Calculated properties

the reaction CHCCCH* → 2 CHC* on Si-terminated IrSi(011) (axes b < a < c); rev-vdW-DF2 (remark: the barrier may be too low, as DFT didn't follow the whole path); C-C distance in the transition state (breaking bond): 2.38 Å; magnitude of the transition state's imaginary frequency (rigid slab): 314 cm-1; net Bader charge on the adsorbate in the transition state: -1.66 e; zero-point correction to the forward barrier: -0.10 eV
C2 dissociation (C2* → 2 C*) on the Al termination of RuAl(100); rev-vdW-DF2; C-C distance in the transition state (breaking bond): 2.22 Å; magnitude of the transition state's imaginary frequency (rigid slab): 328 cm-1; net Bader charge on the adsorbate in the transition state: -3.30 e; zero-point correction to the forward barrier: -0.04 eV
dissociation step *CHCHCCCHCHCC → *CCCHCHCC + *C2H2 on the (110) facet of IrAl terminated by both Al and Ir; rev-vdW-DF2; C-C distance in the transition state (breaking bond): 2.12 Å; magnitude of the transition state's imaginary frequency (rigid slab): 360 cm-1; net Bader charge on the adsorbate in the transition state: -2.54 e; zero-point correction to the forward barrier: -0.09 eV
decomposition of a surface-bound C6 chain to 2 CCC adsorbates on the (0001) surface of ruthenium, chain-C6: a chain of bare carbon atoms; rev-vdW-DF2; C-C distance in the transition state (breaking bond): 1.90 Å; magnitude of the transition state's imaginary frequency (rigid slab): 508 cm-1; net Bader charge on the adsorbate in the transition state: -1.86 e; zero-point correction to the forward barrier: -0.06 eV
ring opening of adsorbed cyclo[C(CH3)(O)CHCHCHCH] to CH3C(O)CHCHCHCH* on Rh(111); rev-vdW-DF2; C-C distance in the transition state (breaking bond): 2.12 Å; magnitude of the transition state's imaginary frequency (rigid slab): 434 cm-1; net Bader charge on the adsorbate in the transition state: -0.47 e; zero-point correction to the forward barrier: -0.07 eV
CHCHO* fragmentation step giving HCO* + CH* on an Cu(111) slab; rev-vdW-DF2; C-C distance in the transition state (breaking bond): 2.33 Å; magnitude of the transition state's imaginary frequency (rigid slab): 116 cm-1; net Bader charge on the adsorbate in the transition state: -0.83 e; zero-point correction to the forward barrier: -0.10 eV
CC(O)CHC(C)O(ads) → CC(O)CHCO(ads) + C(ads) on Mo(111); rev-vdW-DF2; C-C distance in the transition state (breaking bond): 2.05 Å; magnitude of the transition state's imaginary frequency (rigid slab): 362 cm-1; net Bader charge on the adsorbate in the transition state: -3.65 e; zero-point correction to the forward barrier: -0.09 eV
the reaction hfac* → CHC(CF3)O* + CF3CO* on Ir(211), hfac: hexafluoroacetylacetonate; rev-vdW-DF2; C-C distance in the transition state (breaking bond): 2.08 Å; magnitude of the transition state's imaginary frequency (rigid slab): 203 cm-1; net Bader charge on the adsorbate in the transition state: -0.88 e; zero-point correction to the forward barrier: -0.05 eV